Computed values

- Mn2AlPb (I4mm, No. 107): HSE06 hybrid DFT single-crystal elastic constant C13 69.28 GPa, single-crystal elastic constant C33 219.4 GPa, single-crystal elastic constant C44 60.92 GPa, ν (Hill average) 0.233, longitudinal sound velocity vl (polycrystalline) 5.005 km/s, vt (polycrystal) 2.954 km/s
- HfTiPdCu (P4mm, No. 99): DFT (PBEsol) single-crystal elastic constant C13 124.8 GPa, single-crystal elastic constant C33 214.8 GPa, single-crystal elastic constant C44 93.20 GPa, direction-averaged ωp 4.123 eV, in-plane Drude plasma frequency 4.221 eV, c-axis Drude plasma frequency 3.919 eV
- BaPd2Sn (R-3m, No. 166): DFT (PBEsol) single-crystal elastic constant C13 28.49 GPa, single-crystal elastic constant C33 77.35 GPa, single-crystal elastic constant C44 13.61 GPa, ν (Hill average) 0.322, longitudinal sound velocity vl (polycrystalline) 3.440 km/s, vt (polycrystal) 1.764 km/s
- NaN3 (I4/mcm): vdW-DF-cx single-crystal elastic constant C13 4.99 GPa, single-crystal elastic constant C33 53.44 GPa, single-crystal elastic constant C44 8.95 GPa, ν (Hill average) 0.261, longitudinal sound velocity vl (polycrystalline) 5.130 km/s, vt (polycrystal) 2.918 km/s
- Zn2ScSn (P4/mmm, No. 123): DFT (PBEsol) single-crystal elastic constant C13 46.50 GPa, single-crystal elastic constant C33 138.9 GPa, single-crystal elastic constant C44 56.76 GPa, direction-averaged ωp 5.467 eV, in-plane Drude plasma frequency 5.546 eV, c-axis Drude plasma frequency 5.305 eV
- LaSb2O4Cl (P4/mmm): DFT (PBEsol) single-crystal elastic constant C13 35.06 GPa, single-crystal elastic constant C33 100.8 GPa, single-crystal elastic constant C44 13.68 GPa, ν (Hill average) 0.314, longitudinal sound velocity vl (polycrystalline) 4.475 km/s, vt (polycrystal) 2.331 km/s
- Fe2Ga2Ge (P-3m1): DFT (PBEsol) (remark: not the ground state) single-crystal elastic constant C13 59.00 GPa, single-crystal elastic constant C33 303.9 GPa, single-crystal elastic constant C44 61.93 GPa, largest local spin magnetic moment μ_spin 1.372 Bohr magnetons, ν (Hill average) 0.275, longitudinal sound velocity vl (polycrystalline) 5.116 km/s
- KNa2BiBr6 (R3, No. 146): DFT-LDA single-crystal elastic constant C13 17.15 GPa, single-crystal elastic constant C33 25.44 GPa, single-crystal elastic constant C44 6.81 GPa, ν (Hill average) 0.391, longitudinal sound velocity vl (polycrystalline) 2.556 km/s, vt (polycrystal) 1.080 km/s
- CdNbAu2 (P4/mmm, No. 123): BEEF-vdW single-crystal elastic constant C13 92.52 GPa, single-crystal elastic constant C33 137.4 GPa, single-crystal elastic constant C44 47.30 GPa, ν (Hill average) 0.349, longitudinal sound velocity vl (polycrystalline) 3.470 km/s, vt (polycrystal) 1.671 km/s
- BaMn2PAs (I4mm, No. 107): HSE06 hybrid DFT (remark: doubtful: it relaxed to a cell whose proportions differ from the given one's by over 8%) single-crystal elastic constant C13 24.44 GPa, single-crystal elastic constant C33 63.61 GPa, single-crystal elastic constant C44 13.29 GPa, largest local spin magnetic moment μ_spin 4.492 Bohr magnetons, ν (Hill average) 0.280, longitudinal sound velocity vl (polycrystalline) 3.985 km/s
- CoPdSn2 (P-3m1, No. 164): DFT (PBEsol) single-crystal elastic constant C13 98.62 GPa, single-crystal elastic constant C33 218.8 GPa, single-crystal elastic constant C44 84.64 GPa, direction-averaged ωp 6.012 eV, in-plane Drude plasma frequency 6.836 eV, c-axis Drude plasma frequency 3.870 eV
- MgLaCuP2 (P3m1, No. 156): DFT-LDA single-crystal elastic constant C13 58.82 GPa, single-crystal elastic constant C33 143.2 GPa, single-crystal elastic constant C44 42.03 GPa, ν (Hill average) 0.276, longitudinal sound velocity vl (polycrystalline) 5.551 km/s, vt (polycrystal) 3.088 km/s
- In2Al5As5Sb2 (R3m, No. 160): DFT (PBEsol) single-crystal elastic constant C13 33.35 GPa, single-crystal elastic constant C33 118.7 GPa, single-crystal elastic constant C44 27.39 GPa, ν (Hill average) 0.278, Vickers hardness predicted by an empirical model 4.774 GPa, longitudinal sound velocity vl (polycrystalline) 4.795 km/s
- YHf2 (R-3m, No. 166): DFT (PBEsol) single-crystal elastic constant C13 41.29 GPa, single-crystal elastic constant C33 147.3 GPa, single-crystal elastic constant C44 36.09 GPa, direction-averaged ωp 3.799 eV, in-plane Drude plasma frequency 3.955 eV, ρ × λ (directional average) 11.88 10⁻¹⁶ Ω m²
- La2MgCd (P4/mmm, No. 123): DFT (PBEsol) single-crystal elastic constant C13 37.68 GPa, single-crystal elastic constant C33 48.85 GPa, single-crystal elastic constant C44 37.99 GPa, ν (Hill average) 0.302
- BeTlAlSe4 (I-4, No. 82): BEEF-vdW single-crystal elastic constant C13 29.25 GPa, single-crystal elastic constant C33 55.45 GPa, single-crystal elastic constant C44 30.35 GPa, ν (Hill average) 0.253, longitudinal sound velocity vl (polycrystalline) 3.569 km/s, vt (polycrystal) 2.052 km/s